[PBE0-D3(BJ)//ωB97X-D3(BJ)] dissociative ionization of gaseous BiBr3 into BiBr2 + Br⁺ + 2 e⁻ by electron impact (remark: not checked against measurements): 0 K thermochemical threshold energy = 14.34 eV
[PBE0-D3(BJ)//ωB97X-D3(BJ)] gas-phase dissociative ionization e⁻ + (CH2SiH2)3 → C3H11Si3⁺ (SMILES [CH]1[SiH2]C[SiH2]C[SiH2]1) (rearranged) + H + 2 e⁻, parent molecule: 1,3,5-trisilacyclohexane (remark: not checked against measurements): 0 K thermochemical threshold energy = 9.85 eV
[ωB97M-V//ωB97X-D3(BJ)] gas-phase electron-impact dissociative ionization Mo(C2H4)(CO) + e⁻ → C2H4⁺ + Mo(CO) + 2e⁻ (remark: not checked against measurements; a ground state's spin is unsure): 0 K thermochemical threshold energy = 11.75 eV
[r2SCAN-D4//ωB97X-D3(BJ)] gas-phase dissociative ionization e⁻ + iPr-amd → (CH3)2CHNC(CH3)N⁺ (rearranged) + iPr + 2 e⁻, parent molecule: the neutral radical of the N,N'-diisopropylacetamidinato ligand (remark: not checked against measurements): 0 K thermochemical threshold energy = 8.48 eV
[B2GP-PLYP-D3(BJ)//ωB97X-D3(BJ)] gas-phase DEA reaction SiF2ClBr + e⁻ → SiF2Cl⁻ + Br (remark: not checked against measurements): 0 K thermochemical threshold energy = 1.53 eV
[ωB97M-V//ωB97X-D3(BJ)] gas-phase ion-pair formation e⁻ + InMe(OH) → In(OH)⁺ + CH3⁻ + e⁻ (remark: not checked against measurements): 0 K thermochemical threshold energy = 9.71 eV
[ωB97M-V//ωB97X-D3(BJ)] gas-phase dissociative electron attachment e⁻ + ZnH(tBu) → Zn(tBu)⁻ + H (remark: not checked against measurements): 0 K thermochemical threshold energy = 2.33 eV
[B2GP-PLYP-D3(BJ)//ωB97X-D3(BJ)] gas-phase dissociative electron attachment e⁻ + AlMeI2 → AlI2⁻ + CH3 (remark: not checked against measurements): 0 K thermochemical threshold energy = 0.77 eV
[B2GP-PLYP-D3(BJ)//ωB97X-D3(BJ)] the gas-phase dissociative electron attachment e⁻ + BCl(OH)2 → BCl(OH) + OH⁻ (remark: not checked against measurements): 0 K thermochemical threshold energy = 4.49 eV
[r2SCAN-D4//ωB97X-D3(BJ)] gas-phase dissociative ionization e⁻ + CH2Ph → C7H6⁺ (SMILES [CH]c1ccccc1) + H + 2 e⁻, parent molecule: benzyl radical (remark: not checked against measurements): 0 K thermochemical threshold energy = 12.06 eV
[B2GP-PLYP-D3(BJ)//ωB97X-D3(BJ)] gas-phase dissociative electron attachment e⁻ + ZnEt(vinyl) → Zn(vinyl) + C2H5⁻ (remark: not checked against measurements): 0 K thermochemical threshold energy = 3.19 eV
[B2GP-PLYP-D3(BJ)//ωB97X-D3(BJ)] ion-pair production in the gas phase (e + Mo(PF3)2 → Mo(PF3)⁺ + PF3⁻ + e) (remark: not checked against measurements; a ground state's spin is unsure): 0 K thermochemical threshold energy = 8.33 eV
[ωB97M-V//ωB97X-D3(BJ)] gas-phase dissociative ionization e⁻ + Ti(NH2)2(NMe2)2 → Ti(NH2)(NMe2)2⁺ + NH2 + 2 e⁻ (remark: not checked against measurements): 0 K thermochemical threshold energy = 9.60 eV
[B2GP-PLYP-D3(BJ)//ωB97X-D3(BJ)] the gas-phase ion-pair formation e⁻ + Ni(MeCp)F → NiF⁻ + MeCp⁺ + e⁻ (remark: not checked against measurements; a ground state's spin is unsure): 0 K thermochemical threshold energy = 10.03 eV
[PBE0-D3(BJ)//ωB97X-D3(BJ)] gas-phase dissociative electron attachment e⁻ + Ni(OH)(Me-amd) → Ni(OH) + Me-amd⁻, Me-amd: N,N'-dimethylacetamidinato (remark: not checked against measurements): 0 K thermochemical threshold energy = 2.08 eV
[PBE0-D3(BJ)//ωB97X-D3(BJ)] PbO⁺ + O + 2e⁻ channel in electron ionization of gaseous PbO2 (remark: not checked against measurements): 0 K thermochemical threshold energy = 10.61 eV
[CCSD(T)//ωB97X-D3(BJ)] the gas-phase dissociative ionization e⁻ + RuEt(CO) → Ru(CO)⁺ + C2H5 + 2 e⁻ (remark: not checked against measurements; a large triples correction): 0 K thermochemical threshold energy = 10.10 eV
[ωB97M-V//ωB97X-D3(BJ)] the gas-phase ion-pair formation e⁻ + Te(iPr)F → Te(iPr)⁺ + F⁻ + e⁻ (remark: not checked against measurements): 0 K thermochemical threshold energy = 8.34 eV
[B2GP-PLYP-D3(BJ)//ωB97X-D3(BJ)] the gas-phase dissociative ionization e⁻ + AgCl(CO) → AgCl + CO⁺ + 2 e⁻ (remark: not checked against measurements): 0 K thermochemical threshold energy = 15.20 eV
[CCSD(T)//ωB97X-D3(BJ)] gas-phase DI process e⁻ + SiCl2(OH) → 2e⁻ + SiCl2⁺ + OH (remark: not checked against measurements): 0 K thermochemical threshold energy = 13.17 eV
[CCSD(T)//ωB97X-D3(BJ)] ion-pair production in the gas phase (e + CClBrI2 → CClI2⁺ + Br⁻ + e) (remark: not checked against measurements): 0 K thermochemical threshold energy = 6.54 eV
[CCSD(T)//ωB97X-D3(BJ)] gas-phase dissociative ionization e⁻ + Se(NH2)(NEtMe) → Se(NH2) + NEtMe⁺ (rearranged) + 2 e⁻ (remark: not checked against measurements): 0 K thermochemical threshold energy = 7.24 eV
[ωB97M-V//ωB97X-D3(BJ)] gas-phase DEA reaction BH2(SiH3) + e⁻ → BH(SiH3) + H⁻ (remark: not checked against measurements): 0 K thermochemical threshold energy = 3.57 eV
[B2GP-PLYP-D3(BJ)//ωB97X-D3(BJ)] gas-phase DEA reaction GaH3(AsH3) + e⁻ → GaH2(AsH3) + H⁻ (remark: not checked against measurements): 0 K thermochemical threshold energy = 2.87 eV
[CCSD(T)//ωB97X-D3(BJ)] the gas-phase ion-pair formation e⁻ + Pt(OH)2 → Pt(OH)⁺ + OH⁻ + e⁻ (remark: not checked against measurements; a ground state's spin is unsure): 0 K thermochemical threshold energy = 11.00 eV
[r2SCAN-D4//ωB97X-D3(BJ)] gas-phase dissociative ionization e⁻ + SH(NEt2) → S(NEt2) + H⁺ + 2 e⁻ (remark: not checked against measurements): 0 K thermochemical threshold energy = 16.35 eV
[ωB97M-V//ωB97X-D3(BJ)] dissociative electron attachment to gas-phase Zn(OH)2 forming OH⁻ and Zn(OH) (remark: not checked against measurements): 0 K thermochemical threshold energy = 2.49 eV
[ωB97M-V//ωB97X-D3(BJ)] gas-phase dissociative ionization e⁻ + Si(O)MeCl → Si(O)Me + Cl⁺ + 2 e⁻ (remark: not checked against measurements): 0 K thermochemical threshold energy = 17.59 eV
[ωB97M-V//ωB97X-D3(BJ)] gas-phase ion-pair formation e⁻ + iPrCp → C8H10⁺ (SMILES CC(C)C1=CC=C[C]1) (rearranged) + H⁻ + e⁻, parent molecule: isopropylcyclopentadienyl radical (remark: not checked against measurements): 0 K thermochemical threshold energy = 11.29 eV
[PBE0-D3(BJ)//ωB97X-D3(BJ)] gas-phase dissociative electron attachment e⁻ + Si(SiMe3)Cl2 → Si(SiMe3)Cl⁻ + Cl (remark: not checked against measurements): 0 K thermochemical threshold energy = 2.35 eV
[PBE0-D3(BJ)//ωB97X-D3(BJ)] the gas-phase ion-pair formation e⁻ + SiMe2(NH2)2 → SiMe(NH2)2⁺ + CH3⁻ + e⁻ (remark: not checked against measurements): 0 K thermochemical threshold energy = 9.35 eV
[PBE0-D3(BJ)//ωB97X-D3(BJ)] gas-phase ion-pair formation e⁻ + Co(allyl)(CO) → Co(allyl)⁻ + CO⁺ + e⁻ (remark: not checked against measurements; the double hybrid and the other functionals disagree; a ground state's spin is unsure): 0 K thermochemical threshold energy = 15.23 eV